{"compound": "Au3Sb4Sn2", "space_group": "P-3m1", "method": "PBE+D3(BJ)", "density of states within about 0.4 eV of the Fermi energy [states/eV per atom]": 0.365}
{"compound": "Sn3S5Se", "space_group": "P3m1", "method": "DFT-LDA", "calculated largest Eg near the Fermi energy [eV]": 0.627, "calculated E_gap (HOMO-LUMO) [eV]": 0.627}
{"compound": "BiSb3Se4Te2", "system": "two-dimensional crystal", "method": "DFT (PBE)", "electron affinity [eV]": 4.8}
{"compound": "GaAlPSb", "space_group": "R3m", "system": "Ge substituting for Sb, 25% Ge", "method": "DFT (PBEsol)", "a [Å]": 4.020, "c [Å]": 20.29, "average distance from the impurity site to the 4 nearest atoms [Å]": 2.441, "relative change in mean atomic volume [%]": -3.636}